Simulation summary

r²SCAN with semicore states predicts that an O atom (bonded to 2 Ga and 2 Zn at 1.91 to 2.10 Å) in low-density non-crystalline InGaZnO4 (mass density 4.75 g/cm³) (pristine, quenched model 5) (remark: such values missed their lab check; a learned potential made the glass) has a ¹⁷O NMR quadrupolar coupling parameter C_Q of -3.00 MHz.
PBEsol ΔSCF on r²SCAN+rVV10 geometries gives a Si atom (bonded to 3 Ru of the surface) of the adsorbed product of the step SiH2* → SiH* + H* (earlier: SiH4 dissociates at its bond to H, then the fragment gives H to the face) on bare Ru(0001) surface (adsorbed at an areal density of 0.99/nm²) (remark: its lab check passed, but had no case like this; one H had left the Si atom beforehand, which the equation doesn't show; the product may have lower forms) a Si 2p3/2 BE (vs. E_F, one-point calibration to experiment) of 98.70 eV.
r²SCAN+rVV10//rev-vdW-DF2 predicts that an adsorbed NO layer on Si-terminated h-MoSi2(10-11) (A = 1.07 nm²) (remark: not checked against measurements; may be too high, as it was run without spin) has an integral adsorption energy per adsorbate at 1.9 nm⁻² (negative if bound) of -2.52 eV and an integral adsorption energy per adsorbate at 2.8 nm⁻² (negative if bound) of -2.49 eV.
PBE0-D3(BJ)/SMD//B3LYP-D4 gives the aqueous cleavage of the Si-N bond of Si(NH2)2(OH)-NHSiH3 (a cluster model of silicon nitride) by HF2⁻ (3 further explicit waters, etchant at 1 mol/L, associative path) (remark: this method missed its lab check) a ΔG of the reactant complex vs. separated reactants (25 °C) of 9.9 kJ/mol, a ΔG‡(TS1) vs. separated reactants (Si–F formation, 25 °C) of 40.5 kJ/mol, a ΔG for forming the first intermediate, an adduct, from the separate reactants at 25 °C of -29.2 kJ/mol, a Gibbs free energy of the second intermediate (adduct) relative to the separated reactants at 25 °C of 45.5 kJ/mol, a ΔG(separated reactants → adduct IM3) at 25 °C of 13.3 kJ/mol and a G(product complex) − G(separated reactants) at 25 °C of -39.4 kJ/mol.
PBEsol gives pseudomorphic Ta on Ir(111) (remark: the same calculation in r2SCAN+rVV10 missed its lab check on wetting) a formation energy per atom of monolayer 1 relative to the unstrained bulk metal (negative = wetting) of -0.05 eV, a formation energy per atom of monolayer 2 relative to the unstrained bulk metal of 0.21 eV, a formation energy per atom of monolayer 3 relative to the unstrained bulk metal of 0.41 eV, a change in surface energy on adding the first monolayer, relative to the bulk metal of -0.13 J/m2, a mean adatom binding energy in the first ML, gas-phase atom reference (positive = bound) of 8.98 eV and an energy of the substrate-capped first monolayer relative to the uncapped overlayer, per film atom of -0.94 eV.
PBEsol on r²SCAN+rVV10 geometries gives an m-HfO2 (111) slab in vacuum (P21/c, 5 cation layers) (adsorbate density 1 NH3/49 Å² on each face) (remark: not checked against measurements; sensitive to the arrangement of H) an absolute electrostatic potential energy difference between the vacuum regions on either side of the slab of 0.00 eV.
HSE06 ΔSCF gives a Si atom (bonded to 4 Si at 2.38 to 2.60 Å; 1.9 Å from the defect's centre; 4.1 Å into the Si from the interface) at a Si vacancy (charge 0; 5.1 Å into the Si from the interface) in a stack of Si4O5N2/Si(001) interface (remark: atoms' shifts narrowly missed their lab check; one small model of the interface; the frozen core made Si's shifts 12% too large in test molecules) a silicon 2p core-electron binding energy relative to its average inside the Si with the defect absent of 0.14 eV.
PBEsol + non-self-consistent spin-orbit coupling on rescaled r²SCAN geometries predicts that an isolated [111] nanowire with a diameter of 0.61 nm, made of cubic W in Im-3m (5-atom repeat unit, axial transport at 300 K) (remark: not checked against measurements) has a ballistic Landauer conductance at μ − E_F = -0.2 eV of 4.67 G₀, a ballistic Landauer conductance at μ − E_F = -0.1 eV of 5.40 G₀, a ballistic Landauer conductance at μ − E_F = +0.1 eV of 6.00 G₀ and a ballistic Landauer conductance at μ − E_F = +0.2 eV of 5.83 G₀.